First-principles data

Within HSE06 on r²SCAN+rVV10 geometries, the 180° domain wall parallel to (21-30) in SiC (wurtzite, P6_3mc) (an IDB* with a kink every 2½ cells, whose step moves those kinks, at -2% biaxial strain across the polar axis) (remark: not checked against measurements) is found to have a σ_DW of 601.8 mJ/m² and a domain-wall migration barrier per unit area of 432.5 mJ/m².